Simulation summary

Al adatom overlayer on Ir(100), cell cross-section 1.19 nm^2; RPBE//rev-vdW-DF2 (remark: not checked against measurements); E_f per adsorbate at 0.8 nm⁻² (average, referenced to bulk Al): -1.83 eV; E_f per adsorbate at 3.4 nm⁻² (average, referenced to bulk Al): -1.76 eV; E_f per adsorbate at 5.0 nm⁻² (average, referenced to bulk Al): -1.74 eV; E_f per adsorbate at 6.7 nm⁻² (average, referenced to bulk Al): -1.72 eV; E_f per adsorbate at 8.4 nm⁻² (average, referenced to bulk Al): -1.58 eV; E_f per adsorbate at 10.1 nm⁻² (average, referenced to bulk Al): -1.46 eV
an adlayer of atomic H on Hf/N-terminated HfN(100), 1.03 nm² cell; rev-vdW-DF2 (remark: not checked against measurements; the program warned about an electronic state); mean formation energy per adsorbate at 17.5 per nm², against H2(g): -0.20 eV; mean formation energy per adsorbate at 19.5 per nm², against H2(g): -0.18 eV; mean formation energy per adsorbate at 23.4 per nm², against H2(g): -0.11 eV
Si-terminated tetragonal MoSi2(112) with an adlayer of H atoms, cell cross-section 1.24 nm^2; RPBE//rev-vdW-DF2 (remark: not checked against measurements); mean formation energy per adsorbate at 0.8 per nm², against H2(g): -0.47 eV; mean formation energy per adsorbate at 2.4 per nm², against H2(g): -0.42 eV; mean formation energy per adsorbate at 4.8 per nm², against H2(g): -0.33 eV; mean formation energy per adsorbate at 7.3 per nm², against H2(g): -0.28 eV; mean formation energy per adsorbate at 9.7 per nm², against H2(g): -0.26 eV; mean formation energy per adsorbate at 12.1 per nm², against H2(g): -0.16 eV
Rh(111) surface with a layer of adsorbed MeCp ligands, cell cross-section 1.57 nm^2; r2SCAN+rVV10//rev-vdW-DF2 (remark: not checked against measurements; the slab's lower magnetic state isn't used); E_form per adsorbate (mean, 0.6 nm⁻², reference states CH4(g), H2(g)): 4.46 eV; E_form per adsorbate (mean, 1.3 nm⁻², reference states CH4(g), H2(g)): 4.53 eV; E_form per adsorbate (mean, 1.9 nm⁻², reference states CH4(g), H2(g)): 4.60 eV; E_form per adsorbate (mean, 2.5 nm⁻², reference states CH4(g), H2(g)): 4.67 eV; E_form per adsorbate (mean, 3.2 nm⁻², reference states CH4(g), H2(g)): 5.35 eV
layer of surface-bound NH2 on (021)-oriented ZrSi2 with silicon termination (unit cell with c < a < b), cell cross-section 0.92 nm^2; RPBE//rev-vdW-DF2 (remark: not checked against measurements); E_form per adsorbate (mean, 1.1 nm⁻², reference states NH3(g), H2(g)): -0.99 eV; E_form per adsorbate (mean, 4.4 nm⁻², reference states NH3(g), H2(g)): -0.53 eV; E_form per adsorbate (mean, 6.6 nm⁻², reference states NH3(g), H2(g)): -0.34 eV
an adlayer of atomic O on N-terminated ε-TaN(10-11), 1.12 nm² cell; r2SCAN+rVV10//rev-vdW-DF2 (remark: not checked against measurements; the surface itself rearranges; may be far too high, as forms that rebuild the surface were set aside); mean formation energy per adsorbate at 17.9 per nm², against O2(g): -2.79 eV
NH2 adlayer on Si-terminated C54-TiSi2(111), cell cross-section 1.36 nm^2; rev-vdW-DF2 (remark: not checked against measurements; the surface itself rearranges; may be far too high, as forms that rebuild the surface were set aside); E_form per adsorbate (mean, 11.7 nm⁻², reference states NH3(g), H2(g)): -0.49 eV; E_form per adsorbate (mean, 13.2 nm⁻², reference states NH3(g), H2(g)): -0.42 eV; E_form per adsorbate (mean, 15.4 nm⁻², reference states NH3(g), H2(g)): -0.24 eV
NH2 adsorbed on Al-terminated γ-TiAl(110), cell cross-section 1.37 nm^2; optB88-vdW//rev-vdW-DF2 (remark: not checked against measurements); E_form per adsorbate (mean, 0.7 nm⁻², reference states NH3(g), H2(g)): -1.07 eV; E_form per adsorbate (mean, 2.9 nm⁻², reference states NH3(g), H2(g)): -0.97 eV; E_form per adsorbate (mean, 4.4 nm⁻², reference states NH3(g), H2(g)): -0.93 eV; E_form per adsorbate (mean, 10.2 nm⁻², reference states NH3(g), H2(g)): -0.77 eV
an adlayer of NH2 on Ru(0001), 1.02 nm² cell; rev-vdW-DF2; E_form per adsorbate (mean, 13.8 nm⁻², reference states NH3(g), H2(g)): -0.05 eV; E_form per adsorbate (mean, 15.7 nm⁻², reference states NH3(g), H2(g)): 0.31 eV
adlayer of CoCp on Al/Co-terminated CoAl(110), cell cross-section 0.91 nm^2; rev-vdW-DF2 (remark: not checked against measurements); E_f per adsorbate at 1.1 nm⁻² (average, referenced to Co(s), CH4(g) and H2(g)): 4.89 eV; E_f per adsorbate at 3.3 nm⁻² (average, referenced to Co(s), CH4(g) and H2(g)): 5.18 eV; E_f per adsorbate at 4.4 nm⁻² (average, referenced to Co(s), CH4(g) and H2(g)): 5.46 eV
NH* on Al-terminated θ-CuAl2(001), cell cross-section 1.46 nm^2; optB88-vdW//rev-vdW-DF2 (remark: not checked against measurements); E_form per adsorbate (mean, 0.7 nm⁻², reference states NH3(g), H2(g)): -1.46 eV; E_form per adsorbate (mean, 2.7 nm⁻², reference states NH3(g), H2(g)): -1.62 eV; E_form per adsorbate (mean, 5.5 nm⁻², reference states NH3(g), H2(g)): -1.64 eV
an adlayer of CN on Mo(111), 1.2 nm² cell; r2SCAN+rVV10//rev-vdW-DF2 (remark: the surface itself rearranges); coverage-dependent average formation energy per adsorbate, θ = 11.6 nm⁻², relative to CH4, NH3 and H2 in the gas phase: 1.84 eV; coverage-dependent average formation energy per adsorbate, θ = 15.0 nm⁻², relative to CH4, NH3 and H2 in the gas phase: 2.18 eV